DFT results

compound; symmetry; functional; HfIrCoIn–HfIrCoZn mixing energy (F-43m endmembers as reference) [meV atom⁻¹]
tetragonal Hf2Ir2Co2ZnIn; #115; PET-OMat-S (machine-learned potential); 8.017